{"formula": "Mg2Cd2ZnTe5", "sg": "Cm", "xc": "DFT-PBEsol", "volume per atom [Å^3/atom]": 32.6}